{"compound": "InGaZnO4 with an amorphous structure", "system": "O atom (bonded to 3 In and 1 Zn; 2.75 Å from the defect) at an O vacancy holding two H (charge 0; as two H on metals; the missing O was bonded to 3 In and 1 Ga; nearest metals Ga at 1.7 Å, In at 2.1 Å, In at 2.3 Å, In at 2.6 Å and Zn at 3.4 Å)", "method": "r²SCAN", "remark": "not checked against measurements; a learned potential made the glass; with the core hole its sign may differ", "initial-state O 1s binding-energy shift (relative to its element's mean in the defect-free film) [eV]": -0.21, "initial-state O 1s binding-energy shift (relative to the same atom without the defect) [eV]": 0.30}